At the r2SCAN+rVV10 level, the reaction O-H* + Hf(MeCp)2Me(OMe) → O-Hf(MeCp)2Me* + MeOH (Hf(MeCp)2Me(OMe) = methoxo(methyl)bis(methylcyclopentadienyl)hafnium) at a full inhibitor layer of ethanol (bound by EtOH + OH* → C2H5O* + H2O; 5.9 per nm²), less one molecule per cell, on amorphous HfO2 with 6.7 OH per nm² (1.19 nm² cell) (remark: not checked against measurements; a spectator ligand has slipped on or left its metal; one patch of a glass that a learned potential made) shows a ΔETS (vs. separated reactants) of 1.84 eV, a transition-state energy relative to the adsorbed state of 2.80 eV, a shift of the transition-state energy by the inhibitor, inhibited less uninhibited surface, each at its best site of 2.55 eV, an adsorbed-product state energy with respect to the isolated reactants of 1.82 eV and a ΔE_rxn (separated reactants → separated products) of 2.09 eV. According to rev-vdW-DF2//r2SCAN+rVV10, tricarbonyl(trimethylenemethane)ruthenium adsorbed on a full inhibitor layer of pinacolborane (bound by HBpin → BC6H12O2* + ½ H2; 2.5 per nm²) on bare Ru(0001) surface (slab cell with a surface area of 1.57 nm²) (remark: not checked against measurements) has a non-dissociative adsorption energy (negative if bound) of -0.36 eV. At the optB88-vdW//r2SCAN+rVV10 level, the reaction O-[C3H9Si]* + AlH3(NMe3) → O-AlH2(NMe3)* + [C3H9Si]H (AlH3(NMe3) = trihydrido(trimethylamine)aluminium) at a full inhibitor layer of (dimethylamino)trimethylsilane (bound by SiMe3(NMe2) + H* → SiC3H9* + C2H7N; 2.8 per nm²), less one molecule per cell, on a-SiO2 with a surface OH coverage of 4.1 per nm² (slab cell with a surface area of 1.45 nm²) (remark: not checked against measurements; one patch of a glass that a learned potential made; the slab has a lower form) shows an adsorbed-product state energy with respect to the isolated reactants of -1.10 eV and a ΔE_rxn (separated reactants → separated products) of -0.35 eV. According to transition-state theory on optB88-vdW//r2SCAN+rVV10, the reaction HfCl4 → HfCl3* + Cl* at a full inhibitor layer of (3-aminopropyl)triethoxysilane (bound by APTES → SiC7H18NO2* + C2H5O*; 1.3 per nm²) on bare W(110) surface (cell footprint 1.48 nm², gas pressure set to 10 Pa) (remark: not checked against measurements; from a constrained structure, not a true saddle; the inhibitors move aside, over an unknown barrier; the reference layer relaxed to a lower form; the top may be a constrained point on the way into the layer; with estimated vibrations) has an activation energy of the reaction from the adsorbed state, from the local Arrhenius slope at 250 °C of 0.71 eV, a lg(k/s⁻¹) for the reaction starting from the adsorbed state, 250 °C of 4.8, a log10 of the backward rate constant (s⁻¹) at 250 °C of 0.4 and a base-10 logarithm of the per-site forward rate in s⁻¹ at 250 °C, assuming no reverse reaction of -2.5.